DFT results

AlHgSc6C2 (P4/mmm, tetragonal), -0.75% biaxial strain parallel to (001) | LDA | electronic density of states near the Fermi level (within about 0.2 eV) 0.743 states/eV per atom
TiTaHf2N4 (Cmmm, orthorhombic) | LDA | electronic density of states near the Fermi level (within about 0.2 eV) 0.392 states/eV per atom
antiperovskite InSc3N (Pm-3m, cubic) | SCAN | electronic density of states near the Fermi level (within about 0.2 eV) 0.458 states/eV per atom
Zn3Mn (Pm-3m, cubic) | LDA | electronic density of states near the Fermi level (within about 0.2 eV) 0.494 states/eV per atom | Fermi velocity averaged over the Fermi surface 4.029 10⁵ m/s | spin polarization near E_F 14.01 % | maximum local spin moment 1.941 Bohr magnetons; vs expt.: Zn3Mn (α): ordered moment = 2.5 μB (for Mn, neutron diffraction)
InB2P2As (I-4m2) | PBE (remark: doubtful) | electronic density of states near the Fermi level (within about 0.2 eV) 0.027 states/eV per atom
NbCrO4 (Cmmm, orthorhombic) | LDA | electronic density of states near the Fermi level (within about 0.2 eV) 0.247 states/eV per atom | spin polarization near E_F 69.74 % | maximum local spin moment 2.483 Bohr magnetons
bcc In, uniaxially strained by -1% along [111] | BLYP | electronic density of states near the Fermi level (within about 0.2 eV) 0.529 states/eV per atom | Fermi velocity averaged over the Fermi surface 12.10 10⁵ m/s | elastic strain energy -0.072 meV per atom | uniaxial stress (+ tensile, − compressive) 0.039 GPa
Ni2FeTeO6 (R3, rhombohedral), -2% biaxial strain parallel to (0001) | PBE (remark: not the ground state; doubtful: the run may have ended in a false, metastable or unconverged electronic or spin state) | electronic density of states near the Fermi level (within about 0.2 eV) 0.593 states/eV per atom | spin polarization near E_F -0.71 % | maximum local spin moment 1.490 Bohr magnetons | elastic strain energy 72.69 meV per atom | avg. in-plane stress (+ = tension) -0.335 GPa
AlZn (Fd-3m, cubic), cell parameters taken from LiAl | r²SCAN | electronic density of states near the Fermi level (within about 0.2 eV) 0.340 states/eV per atom | Fermi velocity averaged over the Fermi surface 13.61 10⁵ m/s
ReO3 (P6_322, hexagonal), +3% biaxial strain parallel to (0001) | PBE | electronic density of states near the Fermi level (within about 0.2 eV) 0.217 states/eV per atom | elastic strain energy 19.62 meV per atom | avg. in-plane stress (+ = tension) 8.977 GPa
Cu3Co (Pm-3m, cubic) | PBE | electronic density of states near the Fermi level (within about 0.2 eV) 1.060 states/eV per atom | Fermi velocity averaged over the Fermi surface 2.173 10⁵ m/s | spin polarization near E_F -71.85 % | maximum local spin moment 1.400 Bohr magnetons
Cu5IrWTi3 (Amm2, orthorhombic), at a pressure of 6 GPa | PBEsol | electronic density of states near the Fermi level (within about 0.2 eV) 0.665 states/eV per atom
InAuH4 (Cmmm, orthorhombic) | PBE+D3(BJ) | electronic density of states near the Fermi level (within about 0.2 eV) 0.076 states/eV per atom
Sn2CdTe3 (P-3m1, trigonal) | rSCAN (remark: doubtful) | electronic density of states near the Fermi level (within about 0.2 eV) 0.059 states/eV per atom
ordered Hf0.2Zr0.4Ti0.4N (R-3m, rhombohedral) | vdW-DF-cx | electronic density of states near the Fermi level (within about 0.2 eV) 0.377 states/eV per atom
ordered Mg0.5Zn0.5Cu3 (P4/mmm, tetragonal), -1.6% biaxial strain parallel to (110) | r2SCAN+D4 | electronic density of states near the Fermi level (within about 0.2 eV) 0.278 states/eV per atom
NiCo3Si4 (R3, rhombohedral), -2% biaxial strain parallel to (0001) | WC | electronic density of states near the Fermi level (within about 0.2 eV) 0.396 states/eV per atom
Be2LiGe2 (P4/nmm, tetragonal) | r2SCAN+D3(BJ) (remark: doubtful) | electronic density of states near the Fermi level (within about 0.2 eV) 0.194 states/eV per atom
VNbO4 (Cmmm, orthorhombic) | WC | electronic density of states near the Fermi level (within about 0.2 eV) 0.658 states/eV per atom | spin polarization near E_F 92.43 % | maximum local spin moment 1.390 Bohr magnetons
V2S5 (P2/m, monoclinic), at a pressure of 3 GPa | rev-vdW-DF2 | electronic density of states near the Fermi level (within about 0.2 eV) 0.650 states/eV per atom
Ti2HfMg (Pmm2, orthorhombic), at a pressure of 8 GPa | LDA | electronic density of states near the Fermi level (within about 0.2 eV) 1.233 states/eV per atom
Al4NiRhMo2 (R-3m, rhombohedral), at a pressure of 4 GPa | WC | electronic density of states near the Fermi level (within about 0.2 eV) 1.089 states/eV per atom
B1 SiC | PBEsol | electronic density of states near the Fermi level (within about 0.2 eV) 0.140 states/eV per atom | polycrystalline shear modulus in the Voigt-Reuss-Hill approximation 217.6 GPa | Young's modulus (Voigt–Reuss–Hill average) 509.4 GPa | elastic stiffness constant C11 426.5 GPa | elastic stiffness constant C12 173.5 GPa | elastic stiffness constant C44 312.8 GPa; vs expt.: SiC (phase not stated): Young's modulus = 470 GPa (293 K); SiC (α (mainly 6H), P63mc): shear modulus = 183 GPa (ceramic, pressureless sintered with B, residual graphite, density 3.163 g/cm3, ultrasonic wave speeds)
VNb4C2N3 (P-6m2, hexagonal) | r²SCAN | electronic density of states near the Fermi level (within about 0.2 eV) 0.467 states/eV per atom
Fe2SbTe (P-6m2) | PBEsol | electronic density of states near the Fermi level (within about 0.2 eV) 0.785 states/eV per atom | Fermi velocity averaged over the Fermi surface 3.445 10⁵ m/s | spin polarization near E_F -19.06 % | maximum local spin moment 1.238 Bohr magnetons
Sn4Cu3Au (P2/m, monoclinic), -0.8% biaxial strain parallel to (001) | PBE | electronic density of states near the Fermi level (within about 0.2 eV) 0.346 states/eV per atom | avg. in-plane stress (+ = tension) -0.452 GPa
NbOS, sheet, +2.4% biaxial strain in its plane | r²SCAN | electronic density of states near the Fermi level (within about 0.2 eV) 1.148 states/eV per atom | elastic strain energy 20.31 meV per atom | average in-plane stress (tensile positive) 4.672 N/m
NiPtCoFe (Pmmm, orthorhombic), uniaxially strained by +1% along [010] | PBE | electronic density of states near the Fermi level (within about 0.2 eV) 0.677 states/eV per atom | spin polarization near E_F -40.76 % | maximum local spin moment 2.893 Bohr magnetons
B2 RuTa (Pm-3m) | optB88-vdW | electronic density of states near the Fermi level (within about 0.2 eV) 1.582 states/eV per atom | Fermi velocity averaged over the Fermi surface 3.417 10⁵ m/s
SnCrO3 (R3, rhombohedral) | r²SCAN (remark: not the ground state) | electronic density of states near the Fermi level (within about 0.2 eV) 0.416 states/eV per atom | spin polarization near E_F 0.55 % | maximum local spin moment 2.655 Bohr magnetons
Zn2AgPt2Gd (Imm2, orthorhombic), -1.2% biaxial strain parallel to (001) | PBE | electronic density of states near the Fermi level (within about 0.2 eV) 0.433 states/eV per atom | spin polarization near E_F -11.49 % | maximum local spin moment 6.805 Bohr magnetons | elastic strain energy 3.141 meV per atom | avg. in-plane stress (+ = tension) -2.315 GPa
PaSmBa2O6 (Fm-3m, cubic) | PBEsol | electronic density of states near the Fermi level (within about 0.2 eV) 0.928 states/eV per atom | spin polarization near E_F 100 % | maximum local spin moment 4.895 Bohr magnetons